{"formula": "monoclinic hafnium dioxide", "sg": "P21/c", "case": "substitutional F impurity at the O site paired with a substitutional Sn impurity at the Hf site, charge 0, spin 1/2, on the O site with 3 Hf at a mean 2.08 Å, about C1 symmetry, nucleus: O with 3 Hf at 2.13 to 2.21 Å and 1 Sn at 2.21 Å, 2.21 Å from the atom with the most spin", "xc": "HSE06", "remark": "this charge is never the stable one", "p-orbital spin population in the atom's PAW sphere [electrons]": 0.063}
{"formula": "monoclinic ZrO2", "sg": "P21/c", "case": "vanadium (V, which isn't a vacancy) on Zr's site, charge -2, spin 3/2, about C1 symmetry, nucleus: Zr with 7 O at 2.03 to 2.28 Å, 3.14 Å from the atom with the most spin", "xc": "DD-PBE0 on HSE06 geometries", "remark": "hardly checked against measurements for such a metal; the isotropic part lacks core polarization", "⁹¹Zr anisotropic hyperfine coupling constant b (A∥ = a + 2b) [MHz]": -0.17}
{"formula": "the gas-phase reaction CH2CCHNH2 → CHCCHNH + H2", "xc": "r2SCAN-D4//PBE0-D3(BJ)", "remark": "the same calculation in ωB97M-V missed its lab check on main-group barriers", "activation enthalpy at 298 K (one step) [kJ/mol]": 277.1}
{"formula": "rock salt ZnO with Hf on 2.08% of the cation sites and compensating vacancies on 2.08% of the cation sites", "case": "stress-free, one quasi-random Zn46HfO48 cell", "xc": "PBEsol", "remark": "not checked against measurements", "a-axis lattice parameter [angstrom]": 4.272}
{"formula": "amorphous In-Ga-Zn-O (In:Ga:Zn = 1:3:2)", "case": "Zn atom (bonded to 4 O; 3.93 Å from the defect) at an O vacancy holding two H (charge +2; as one H on metal and a hydroxyl; the missing O was bonded to 1 Ga and 3 Zn; nearest metals Zn at 1.8 Å, Zn at 1.9 Å, Ga at 2.2 Å, Zn at 2.9 Å and Ga at 3.3 Å)", "xc": "r2SCAN", "remark": "not checked against measurements; a learned potential made the glass; without the cell's charged background, about 0.2 eV higher per unit of positive charge; with the core hole its sign may differ", "Zn 1s BE shift (initial state only) vs. mean Zn BE of the defect-free film [eV]": -0.17, "initial-state ΔBE(Zn 1s) vs. the same atom without the defect [eV]": -0.04}
{"formula": "amorphous In2O3", "case": "O atom (bonded to 4 In at 2.12 to 2.52 Å), defect-free, quenched sample 7", "xc": "r2SCAN with semicore states", "remark": "such values missed their lab check; a learned potential made the glass", "¹⁷O QCC (C_Q) [MHz]": -3.54}
{"formula": "O vacancy near the interface of a ZrO2 and SiO2 bilayer on Si(001), ZrO2 outermost", "case": "4.7 Å into the amorphous ZrO2 from interface 3, the second interface of SiO2 with ZrO2, at a site bonded to 3 Zr", "xc": "HSE06", "remark": "one site in one model; not converged with the cell's size; this method missed its lab check", "effective U for charge state 0 [eV]": 0.77}
{"formula": "third transition state in the aqueous cleavage of the Si-Si bond of SiH2(NH2)-SiH3 (a cluster model of silicon-rich nitride) by F⁻", "case": "3 further explicit waters, etchant at 1 mol/L, associative path; at this point: Si-O forms", "xc": "B3LYP-D4/C-PCM", "r(Si–Si_leaving) [angstrom]": 2.357, "imaginary frequency magnitude [cm⁻¹]": 149, "r(Si–O, forming) [angstrom]": 2.459, "∠(incoming group···central atom–leaving group) [°]": 77}
{"formula": "platinum dialuminide", "sg": "Fm-3m", "case": "fluorite-type structure, under a constant hydrostatic pressure of 8 GPa, in tension along [100], other stresses relaxed, stress and strain counted from the hydrostatic state", "xc": "r2SCAN", "true tensile stress at 1% strain [GPa]": 1.04, "true tensile stress at 2.5% strain [GPa]": 2.46, "true tensile stress at 5% strain [GPa]": 4.66, "true tensile stress at 7.5% strain [GPa]": 6.69}
{"formula": "amorphous In-Ga-Zn-O (In:Ga:Zn = 3:2:1)", "case": "Ga atom (with a share of the trapped electrons; neighbours O at 1.85, 1.90 and 1.91 Å; nearest metal Ga at 2.38 Å; 1.56 Å from the defect) at an O vacancy holding one H (charge -1; as H on metal; the missing O was bonded to 2 In and 2 Ga; nearest metals Ga at 1.6 Å, Ga at 1.7 Å, In at 2.5 Å, In at 2.9 Å and In at 3.5 Å)", "xc": "HSE06 ΔSCF on r2SCAN geometries", "remark": "not checked against measurements; a learned potential made the glass; metals trap two of the electrons, and in HSE06 such forms are almost never as stable as charge +1; includes a lasting rearrangement of the glass; without the cell's charged background, about 0.2 eV higher per unit of positive charge", "Ga 2p chemical shift in binding energy, referenced to the average of all Ga sites in the defect-free film [eV]": -0.65}
{"formula": "clean Si(001)-2×1, strained by +3.0% in its plane", "case": "reaction S (adatom) + Si (top layer) → S (top layer) + Si (adatom) (incorporation of an adatom), 2.51 nm² cell", "xc": "HSE06-D3(BJ)//r2SCAN+rVV10", "remark": "not checked against measurements; a bare dimer is flat rather than buckled in some state; on this stretched face a flat dimer may be lower", "E_inc (negative = favorable) [eV]": 0.96}
{"formula": "vapor-phase conversion of GeH2Cl2 and SiH4 into GeH3Cl and SiH3Cl by exchange of ligands", "xc": "transition-state theory with Eckart tunneling on PBE0-D3(BJ)//ωB97X-D3(BJ)", "remark": "not checked against measurements", "log₁₀ of the second-order rate constant (cm³ molecule⁻¹ s⁻¹) in the infinite-pressure limit at 100 °C": -33.8, "log₁₀ of the second-order rate constant (cm³ molecule⁻¹ s⁻¹) in the infinite-pressure limit at 200 °C": -29.3, "log₁₀ of the second-order rate constant (cm³ molecule⁻¹ s⁻¹) in the infinite-pressure limit at 300 °C": -26.4, "log₁₀ of the second-order rate constant (cm³ molecule⁻¹ s⁻¹) in the infinite-pressure limit at 400 °C": -24.3}